{"compound": "LuScSi", "space_group": "I4/mmm", "method": "r2SCAN-L", "formation energy per atom [eV/atom]": -0.64}
{"compound": "Fe₅Co₆Pb", "space_group": "Immm", "method": "hybrid DFT (HSE06)", "remark": "doubtful: it includes the strain energy of another functional's geometry", "formation energy per atom [eV/atom]": -0.22}
{"compound": "Li₃SbSe₄", "space_group": "I4/mmm", "method": "SevenNet-l3i5 (machine-learned potential)", "formation energy per atom [eV/atom]": -0.70}
{"compound": "VS", "space_group": "Pnma", "experiment": "VS (B8, P63/mmc): formation enthalpy -188 kJ/mol, or -0.974 eV/atom (298 K)", "method": "RPA@PBEsol", "remark": "doubtful: it includes the strain energy of another functional's geometry", "formation energy per atom [eV/atom]": -1.09}
{"compound": "Au₂HfSSe₂", "space_group": "C2/m", "method": "rSCAN", "formation energy per atom [eV/atom]": -0.70}
{"compound": "PbBiAsO₅", "space_group": "P1̄", "method": "SevenNet-0 (machine-learned potential)", "formation energy per atom [eV/atom]": -1.35}
{"compound": "Rh8Al5Ga3", "space_group": "P1", "system": "P1 order with 58% unlike pairs", "method": "DFT-PBEsol", "formation energy per atom [eV/atom]": -0.82}
{"compound": "Mo₂NiCuAl₄", "space_group": "Amm2", "method": "AM05", "remark": "doubtful: it includes the strain energy of another functional's geometry", "formation energy per atom [eV/atom]": -0.23}
{"compound": "TaCo₂Al₅", "space_group": "I4/mmm", "method": "TM", "formation energy per atom [eV/atom]": -0.45}
{"compound": "W2TiTa2C5", "space_group": "R3m", "method": "DFT (r2SCAN)", "formation energy per atom [eV/atom]": -0.44}
{"compound": "NbSnS₄", "space_group": "P2/m", "method": "rVV10", "formation energy per atom [eV/atom]": -0.77}
{"compound": "In₆NP₃As₂", "space_group": "Pm", "method": "MS0", "remark": "doubtful: it includes the strain energy of another functional's geometry", "formation energy per atom [eV/atom]": -0.12}
{"compound": "H4PbPCl3", "space_group": "R3", "method": "DFT-PBEsol", "formation energy per atom [eV/atom]": -0.55}
{"compound": "Sc₂Ga₃", "space_group": "Immm", "method": "DFT (r2SCAN)", "formation energy per atom [eV/atom]": -0.59}
{"compound": "TaMo₃S₇Se", "space_group": "P3m1", "method": "SOGGA", "remark": "doubtful: it includes the strain energy of another functional's geometry", "formation energy per atom [eV/atom]": -0.97}
{"compound": "Hf₂SC MAX phase", "method": "DFT (r2SCAN)", "formation energy per atom [eV/atom]": -1.55}
{"compound": "Ba₃SiBr₂", "space_group": "Immm", "method": "DFT (r2SCAN)", "formation energy per atom [eV/atom]": -1.58}
{"compound": "Ir₈AgAu", "space_group": "P2/m", "method": "hybrid DFT (HSE06)", "formation energy per atom [eV/atom]": 0.16}
{"compound": "MgIrRuCoC", "space_group": "Pmmm", "method": "MACE-MPA-0 (machine-learned potential)", "formation energy per atom [eV/atom]": -0.07}
{"compound": "LiTb₂Co₅B₂", "space_group": "P4/mbm", "method": "DFT-PBE", "formation energy per atom [eV/atom]": -0.19}
{"compound": "Cs₂HgTe₂", "space_group": "C2/m", "method": "DFT-PBEsol", "formation energy per atom [eV/atom]": -0.74}
{"compound": "LiAl2", "space_group": "Fm-3m", "method": "DFT (LDA)", "formation energy per atom [eV/atom]": 0.17}
{"compound": "CaMg₂Ag₄", "space_group": "I4/mmm", "method": "PBEsol+D3", "formation energy per atom [eV/atom]": -0.34}
{"compound": "Nb₂Ru", "space_group": "I4/mmm", "method": "DFT (r2SCAN)", "formation energy per atom [eV/atom]": -0.23}
{"compound": "Ti₅NbCu₆", "space_group": "Immm", "method": "vdW-DF-cx", "remark": "doubtful: it includes the strain energy of another functional's geometry", "formation energy per atom [eV/atom]": -0.04}
{"compound": "MnAu₇", "space_group": "I4/mmm", "method": "hybrid DFT (HSE06)", "remark": "doubtful: it includes the strain energy of another functional's geometry", "formation energy per atom [eV/atom]": -0.10}
{"compound": "Cr₂NiAu", "space_group": "P4/mmm", "method": "DFT-PBEsol", "formation energy per atom [eV/atom]": 0.17}
{"compound": "BaMg₂Ag₃", "space_group": "P4/mmm", "method": "r2SCAN+rVV10", "formation energy per atom [eV/atom]": -0.12}
{"compound": "K₂PbF₂I₄", "space_group": "I4/mmm", "method": "DFT-PBEsol", "formation energy per atom [eV/atom]": -1.38}
{"compound": "IrHgS4", "space_group": "P2/m", "method": "DFT-PBEsol", "formation energy per atom [eV/atom]": -0.25}
{"compound": "Li2GeSe3", "space_group": "Imm2", "method": "PET-OMat-S (machine-learned potential)", "formation energy per atom [eV/atom]": -0.78}
{"compound": "TiIr₂", "space_group": "Cmcm", "method": "hybrid DFT (HSE06)", "remark": "doubtful: it includes the strain energy of another functional's geometry", "formation energy per atom [eV/atom]": -0.66}